First-principles data

r2SCAN gives Ca₂Co₁₂P₇ (P6̄, #174) an absorption of a small sphere in water (400 to 700 nm) of 15 μm²/μm³ and an absorption of a small sphere in water (700 to 1350 nm) of 4.3 μm²/μm³.

r2SCAN predicts that Sc₄As₂TeSe (P2/m, #10) has a states at Fermi level with spin-orbit coupling of 0.46 per eV per atom.

r2SCAN gives CuTi₃S₆ (R3̄, #148) a plasma frequency of 2.35 eV, a rms Fermi velocity of 3.14 ×10⁵ m/s, a resistivity times mean free path of 29.5 ×10⁻¹⁶ Ω m², a lowest plasma frequency of 1.41 eV, a highest plasma frequency of 2.70 eV and a resistivity times mean free path along best axis of 22.6 ×10⁻¹⁶ Ω m².

r²SCAN+rVV10 predicts that Ba3MnNpS6 (R-3c) has an energy above hull of 0.0 meV/atom, a cohesive energy of 5.15 eV/atom, a density of 5.24 g/cm³ and a formation energy with spin-orbit coupling of -2.102 eV/atom.